compound, symmetry, case, theory, remark, result
low-cristobalite SiO2(101) carrying 4.9 single (Q³) SiOH groups per 100 Å², -, "reaction O-BMe2* + NH3 → O-BMe(NH2)* + CH4 (co-reactant's ligand exchange; following O-H* + BMe3 → O-BMe2* + CH4; the grafted B is bonded to one O of the surface), 1.63 nm² cell", HSE06-D3(BJ)//r2SCAN+rVV10, -, "computed band gap of the thin slab before the reaction step (surface states included) 6.81 eV; energy of the slab's highest occupied state with respect to vacuum prior to reaction -8.09 eV; vacuum-referenced LUMO level of the slab prior to the reaction -1.28 eV; computed energy gap of the thin slab including surface states at the reaction's saddle point 6.15 eV; computed E_LUMO − E_HOMO of the thin slab after the step (surface states counted, any volatile product removed) 6.72 eV; slab HOMO energy vs. vacuum after reaction (any gas-phase product removed) -7.90 eV"
Mg-doped wurtzite ZnS with Mg on 16.7% of cation sites, -, "stress-free, one quasi-random Zn40Mg8S48 cell, single domain", HSE06, not checked against measurements, "e33 0.24 C/m2; e31 -0.16 C/m2; e15 -0.12 C/m2; effective piezoelectric stress coefficient e31,f of a clamped film -0.24 C/m2"
non-crystalline In–Ga–Zn oxide with [In]:[Ga]:[Zn] = 1:1:4, -, hydroxyl's H at interstitial H (charge +1), LAK on r2SCAN geometries, "such values missed their lab check, which had only other elements; a learned potential made the glass; most sites include a lasting rearrangement of the glass", "average absolute value of C_Q(²H) across 23 sites 0.224 MHz; ²H C_Q magnitude (min. of 23 sites) 0.161 MHz; upper end of the range of ²H C_Q magnitudes at 23 sites 0.297 MHz; 1σ width of the distribution of ²H quadrupolar coupling (C_Q) magnitudes over 23 sites 0.037 MHz; unsigned quadrupolar coupling C_Q of the ²H nucleus, average of the 4 sites where its oxygen atom has bonds to 1 Ga and 2 Zn 0.205 MHz; unsigned quadrupolar coupling C_Q of the ²H nucleus, average of the 6 sites where its oxygen atom has bonds to 1 In and 2 Zn 0.215 MHz"
a single Co adatom on two layers of pseudomorphic Rh on Ir(111), -, -, PBEsol, the same calculation in r2SCAN+rVV10 missed its lab check on metal adatoms; the added element's arrangement is assumed, "E_ads (vs. isolated atom, negative = bound) -4.647 eV"
Si2H6* → SiH3SiH2* + H* on the Si-terminated NbSi2(10-12) surface with 7.8 CH3/nm² preadsorbed, -, 1.53 nm² cell, harmonic transition-state theory on rev-vdW-DF2, "this method missed its lab check on clean surfaces' barriers; the surface itself rearranges; an adsorbed state may be short-lived; it may split as it lands; the layer rearranges into a higher form than its reference, and a lower one may exist; may include a further rebuilding of the surface; only an estimate, as no saddle converged", log10 of the forward rate constant in s⁻¹ at 200 °C 9.2; log10 of the forward rate constant in s⁻¹ at 300 °C 9.4; log10 of the forward rate constant in s⁻¹ at 400 °C 9.6
titanium disilicide (TiSi2), "Fddd, orthorhombic", "substitutional Cd on the Ti site, rich limits set by the pure elements or spontaneous vacancies, ignoring other compounds", r2SCAN, not checked against measurements, "Cd impurity formation energy in the Ti-rich limit, referenced to bulk Cd 4.25 eV; Cd impurity formation energy in the Si-rich limit, referenced to bulk Cd 2.66 eV"
W4 cluster adsorbed on clean RuAl(110), -, lowest flat-lying form, PBEsol, -, r_min(W-W) within the cluster 2.46 angstrom; shortest bond length to surface Ru 2.45 angstrom; net Bader charge of the cluster -0.15 e; net Hirshfeld spin moment of the cluster 0.0 μB; cluster–substrate binding energy excluding the relaxation of the detached cluster (positive = bound) 14.31 eV
"perovskite CaTiO3:La,Na (1 La_Ca + 1 Na_Ca per 8 f.u.)", -, "lowest arrangement found, stress-free, space group Pm", HSE06 on r2SCAN+rVV10 geometries, not checked against measurements, computed electronic band gap 3.97 eV
Pd solute at the Ru(0001)∥bcc-Ta(110) CSL interface, -, "most stable site, one solute atom per 0.76 nm², matched at 6:5 surface cells, rotated by 19.5°, Ta strained by 0.2% and -1.8%", r2SCAN, "an idealized interface, with no sites tried inside the Ta", solute-to-nearest-Ru distance for the Pd solute 2.66 angstrom; solute-to-nearest-Ta distance for the Pd solute 2.67 angstrom; Bader charge of the palladium solute -0.56 e; volume of the Voronoi polyhedron around the Pd solute 14.8 Å³
Ge vacancy near the SiO2/strained Si0.75Ge0.25(110) interface (in-plane lattice parameter of Si), -, "2.9 Å into the Si0.75Ge0.25 from interface 1, at a site bonded to 1 Ge + 3 Si", TASK, one site in one model; the same calculation in HSE06 missed its lab check, (-1/-2) charge transition level above the VBM of Si0.75Ge0.25 0.73 eV
Pca2₁ Hf0.5Zr0.5O2 with 6.25% La on cation sites and 3.12% Cl on anion sites, -, "stress-free, one quasi-random Hf15Zr15La2O62Cl2 cell, uniform polarization reversal through the tetragonal structure", HSE06 on r2SCAN+rVV10 geometries, not checked against measurements; the tetragonal structure is distorted, barrier height for polarization switching 68.8 meV per formula unit
polar orthorhombic (Pca21) Hf0.25Zr0.75O2 with Sc on 6.25% of the cation sites and compensating vacancies on 1.56% of the O sites, -, "stress-free, one quasi-random Zr23Hf7Sc2O63 cell, uniform polarization reversal through the tetragonal structure", LDA, not checked against measurements, "barrier height for polarization switching 30.1 meV per formula unit; ΔE(reversed − initial), same dopant site occupancy 3.7 meV per formula unit; spontaneous polarization Ps (half the switched charge along c) 52.2 μC/cm²"
the reaction PtCl2(CO)2* → PtCl2(CO)* + CO* on Si-terminated PtSi(011) (axes b < a < c) precovered with 17.7 Pt per nm², -, 1.58 nm² cell, rev-vdW-DF2, this method missed its lab check on clean surfaces' barriers; the surface itself rearranges; the clean surface's value is doubtful, "coverage-induced shift of the transition-state energy from its clean-surface value, both relative to the gas phase -1.07 eV"
gallium mononitride (GaN), "P6_3mc, hexagonal", "interstitial beryllium at an a-type threading edge dislocation (TED), Burgers vector 1/3⟨11-20⟩, line along [0001], glide plane (1-100), core structure: 8 ring, one defect per 10.4 Å of line", HSE06 on r2SCAN geometries, "the same calculation in r2SCAN missed its lab check in Si; the clean core has a lower form, which was corrected for; the core shifts or is rebuilt, so it depends on the defects' spacing", binding energy to the dislocation (positive = attractive) at a Fermi level 0.65 eV above the VBM 3.36 eV; binding energy to the dislocation (positive = attractive) at a Fermi level 2.84 eV above the VBM 7.91 eV
the reaction SiFI* → SiI* + F* on Si-terminated Mo5Si3(110), -, -, r2SCAN+rVV10//rev-vdW-DF2, not checked against measurements, reaction energy for separately adsorbed reactants and products 0.30 eV
short-circuited Ru(0001)/Pca2_1-HfO2(111)/Ru(0001) heterostructure, -, "6 cation planes thick, hcp Ru strained to fit the film, abrupt single-domain model, polarization counted from cubic fluorite, with 1/2 O added for each outermost cation at its top interface, at the top electrode", RPBE on r2SCAN+rVV10 geometries, the same calculation in r2SCAN+rVV10 missed its lab check; includes any change in the interface's bonding, Φn(P away from electrode) − Φn(P toward electrode) -0.11 eV
Fe on Si's site near the interface of pseudomorphic Si0.75Ge0.25 on Si(001), -, "2.1 Å into the Si0.75Ge0.25 from interface 1, at a site bonded to 4 Si", HISS, one site in one model, (0/-1) charge transition level above the VBM of Si0.75Ge0.25 0.29 eV; (-1/-2) charge transition level above the VBM of Si0.75Ge0.25 0.96 eV
zinc-blende GaP, F-43m, Ce on Ga's site, DD-RSH-CAM, -, "shortest Ce–P bond length, q = +1 2.68 angstrom; Ce displacement from the ideal lattice site, charge state +1 0.88 angstrom; shortest Ce–P bond length, q = 0 2.64 angstrom; Ce displacement from the ideal lattice site, charge state 0 0.99 angstrom"
a-ZrO2/a-Al2O3 interface with a nearby oxygen vacancy, -, 1.9 Å into the amorphous Al2O3 from interface 1, TASK, one site in one model; one charge is only metastable; includes a wider rearrangement of the stack; a lower structure may be missing; the same calculation in HSE06 missed its lab check, +2/+1 trap level above the valence band edge of amorphous ZrO2 4.74 eV
Al1 Os1, "Pm-3m, cubic", "unsupported (111) film with a thickness of 1.82 nm, made, 21 atomic layers, both faces Al-terminated, 300 K, current along [10-1]", PBEsol on rescaled r2SCAN geometries, not checked against measurements, width-normalized ballistic conductance at ΔEF = -0.2 eV 21.7 G₀/nm; width-normalized ballistic conductance at ΔEF = -0.1 eV 20.5 G₀/nm; width-normalized ballistic conductance at ΔEF = +0.1 eV 19.2 G₀/nm; width-normalized ballistic conductance at ΔEF = +0.2 eV 17.7 G₀/nm
zinc-blende ZnS, F-43m, "I on S's site, with the pure elements as reservoirs", r2SCAN with HSE06 band edges, not converged with the cell's size; not checked against measurements, formation energy for EF in the middle of the band gap 1.47 eV; ground-state defect charge for EF − EV = Eg/2 1 e
bare monoclinic HfO2(001), -, "Si atom (bonded to N and 3 C; Si-N 1.75 Å, Si-C 1.86 to 1.88 Å) of intact adsorbed SiMe3(NHSiMe3), coverage 0.95 per nm²", HSE06 ΔSCF on r2SCAN+rVV10 geometries, "its lab check passed, but had no case like this; the surface is metastable, as it has a lower form; at best metastable, as a reacted form is lower; a bond of the surface opens", "Si 2p3/2 BE (vs. E_vac of the adsorbate-free surface, one-point calibration to experiment) 105.84 eV"
titanium diboride (TiB2), "P6/mmm, hexagonal", "solute Mg atoms, rich limits set by the pure elements or spontaneous vacancies, ignoring other compounds", PBEsol on r2SCAN geometries, not checked against measurements; may not be converged with the cell's size; this route is in doubt, "equilibrium activation energy for diffusion by the interstitial mechanism, relative to its most stable site (Ti-rich limit) 9.03 eV; equilibrium activation energy for diffusion by the interstitial mechanism, relative to its most stable site (B-rich limit) 12.42 eV"
Cu(P(CH3)3)Cp adsorbed on Al-terminated θ-CuAl2(001) precovered with 3.3 (Cp) per nm², -, 1.83 nm² cell, rev-vdW-DF2, the search may have missed a lower arrangement of the layer, "net atoms-in-molecules (AIM) charge of the adsorbate 0.01 e; work function change upon adsorption, ΔΦ -0.18 eV; top harmonic vibrational frequency of the adsorbed species 3149 cm⁻¹"
"hydroxylated bixbyite In2O3(111), with 3.4 bridging OH per nm²", -, "surface In atom (bonded to 5 O, and to N of the adsorbate; 1.1 Å below the adsorbate-free surface's top heavy atom; one of 2 alike) beside the adsorbed product of the step O-H* + Ti(NMe2)4 → O-Ti(NMe2)3* + HNMe2, coverage 0.56 per nm²", HSE06 ΔSCF on r2SCAN+rVV10 geometries, "its lab check passed, but had no case like this; its calibration, in a metal, may not carry over; the product may have lower forms", "In 3d5/2 BE (vs. E_vac of the adsorbate-free surface, one-point calibration to experiment) 448.13 eV"
fluorinated (110)-oriented rutile SnO2 with a surface fluorine concentration of 9.3 atoms nm⁻², -, "ligand transfer F* + TiCl4 → Cl* + TiFCl3, which hands Cl to a top Sn atom (originally bonded to 5 O and 1 F), 1.29 nm² cell", RPBE//r2SCAN+rVV10, r2SCAN+rVV10 missed its lab check on barriers; a higher saddle may lie on the way; sensitive to the slab's thickness, "barrier height measured from the adsorbed state 0.64 eV; apparent activation barrier relative to the separated reactants 1.19 eV; Ea,rev (from the adsorbed products) 0.98 eV"
chd adsorbed on Ru(0001) precovered with 1.3 PhEt per nm², -, "1.59 nm² cell, PhEt: ethylbenzene, chd: 1,3-cyclohexadiene", r2SCAN+rVV10//rev-vdW-DF2, the same calculation in rev-vdW-DF2 missed its lab check on clean surfaces; the clean surface's cell may differ in width, adsorption energy penalty vs. the clean surface (positive = weaker binding) 0.51 eV
"MoO2Cl2 adsorbed on bare Si(111), with adatoms and rest atoms (2×2)", -, "coverage 0.65 per nm², intact", r2SCAN+rVV10, "not fully relaxed; at best metastable, as a reacted form is lower in r2SCAN+rVV10", "adsorption-induced deformation energy of the surface 0.64 eV; molecular deformation energy on adsorption 3.21 eV; interaction energy between the distorted adsorbate and distorted surface -6.81 eV; E_ads,nl (nonlocal dispersion part of the adsorption energy) -0.35 eV; ΔE_ZPE on adsorption 0.02 eV; top harmonic vibrational wavenumber of the adsorbate 841 cm⁻¹"
4H-carborundum, -, "complex of substitutional Al on the Si site and substitutional Be on the Si site, in its lowest form at each charge", r2SCAN, the spin is unsure; not checked against measurements, "relaxation volume at charge -1, Fermi level at the top of the valence band 2.8 Å³; Ω_rel for q = -1 with EF at the conduction-band minimum 2.4 Å³; linear strain dependence of the formation energy under in-plane biaxial tension on (001), defect charge -1, Fermi level pinned at the valence band edge 23 meV/%; strain sensitivity of the defect formation energy under [100] uniaxial tensile stress, signed minimum over orientations (q = -1, Fermi level at VBM) -2 meV/%; upper limit over orientations of the formation energy vs. tensile strain slope, uniaxial stress along [100], charge -1, Fermi energy at the valence band edge 32 meV/%"
"adsorbed SiH3SiH2SiH2 on tetragonal MoSi2(112) (Si termination, 6.5 Br/nm² preadsorbed)", -, 1.24 nm² cell, rev-vdW-DF2, "the surface itself rearranges; the layer rearranges into a higher form than its reference, and a lower one may exist; the layer has a lower arrangement that the search missed", shortest bond from adsorbate Si to surface Si 2.37 angstrom; maximum Si-H bond length within the adsorbate 1.50 angstrom; Si–Si bond distance in the adsorbate 2.35 angstrom
alpha-quartz GeO2, P3121, "interstitial Cu, in the lowest form on its migration path", r2SCAN, a rival form or path lies close; not checked against measurements, "relaxation volume at charge +2, Fermi level at the top of the valence band 4.8 Å³; Ω_rel for q = +2 with EF at the conduction-band minimum 18.1 Å³"
amorphous Ta2O5 with 4.7 OH per nm², -, "N atom (in C9H17N2Zr; bonded to 2 C and Zr; one of 2 alike) of the adsorbed product of the step O-H* + ZrCp(NMe2)3 → O-Zr(C5H5)(NMe2)2* + HNMe2, coverage 0.79 per nm²", HSE06 ΔSCF on r2SCAN+rVV10 geometries, "not checked against measurements; one small patch, and a learned potential made the glass; the surface is metastable, as it has a lower form; the product may have lower forms", "N 1s core-level binding-energy shift relative to N bonded to 2 C and Zr in gaseous ZrCp(NMe2)3, averaged over 3 such atoms -0.10 eV"